TaMn4Ga in F-43m by MS-PBEl => mean density of states in a window of roughly ±0.4 eV centred on EF 0.959 states/eV per atom, spin polarization near EF 45.90 %, maximum atom-resolved spin moment 1.043 μ_B
Sr2SnO4 in P4_2/ncm, #138, tungsten substitutional on tin (W(Sn)), substituted fraction x = 1/4 by hybrid DFT (HSE06) => substitutional energy 0.0 eV
Zr3Mn3Ge2Si, film with its surfaces parallel to the (10-10) planes, thickness: approx. 11 Å, indexing: ordered cell by hybrid DFT (HSE06) (remark: doubtful) => vacuum work function 3.5 eV
(10-10)-oriented RhNi2Te6 surface in P-31m, #162, 11.6-Å-thick slab by DFT (r2SCAN) (remark: doubtful: the cells may differ in a second way, such as a distortion that only some of them made, so their differences needn't come from the stated change) => vacuum work function 5.0 eV
(010)-oriented Be2ZnSe3 surface in Cc, #9, 5.6-Å-thick slab by hybrid DFT (HSE06) => γ_surf 0.5 J/m²
Li4Ca3Si2N6 in C2/m, neutral N vacancy (4-fold site), 30-atom cell by DFT (r2SCAN) => mean outward relaxation of the nearest neighbours around the defect 0.049 Å, maximum host-atom displacement 0.265 Å
La4Sc, film with its surfaces parallel to the (110) planes, approx. thickness: 8 Å, orientation: {100} (parent cubic basis), substitution: Lu for outermost La by WC => mean density of states in a window of roughly ±0.2 eV centred on EF 2.356 states/eV per atom
AgCu2BiF8 in I422, neutral Ag interstitial, 24-atom cell, from the pure elements by DFT (PBEsol) => ΔEf 1.3 eV
Sc2Ag3 in I4/mmm, (110) surface, 7.4 Å film by DFT (LDA) => vacuum work function 4.1 eV
Mg5MnS6 in C2/m, #12 by PBEsol+DMFT => largest long-lived d-shell local moment in the paramagnetic state 4.812 μ_B, max. d-shell μ_inst 4.831 μ_B
Ba2PbF6 in Immm, #71 by DFT (PBEsol) => V/N 19 Å³ per atom
Co5Ni7B4 in P1, #1 by HISS => net magnetization 0.8 Bohr magnetons per atom
Ga5AlN4As2 in Cm, Sb substituting for N (site 2 of 4), 1 in 12 by hybrid DFT (HSE06) => computed gap between the highest occupied and lowest unoccupied levels 0.000 eV
CsMnBiCl6 in P312, #149, neutral missing chlorine atom (v(Cl)), supercell of 27 atoms by DD-r2SCANH (remark: doubtful: the run may have ended in a false, metastable or unconverged electronic or spin state) => computed largest energy gap near the Fermi level 3.402 eV, computed gap between the highest occupied and lowest unoccupied levels 3.402 eV, cell spin magnetic moment 16 μ_B
(10-10)-oriented BaMg2FeH8 surface in P-3m1, #164, 7.8-Å-thick slab by DFT (r2SCAN) => γ_surf 0.5 J/m²
Zn3SiGe2P6 in C2 by DFT (PBEsol) => computed band-gap energy 0.3 eV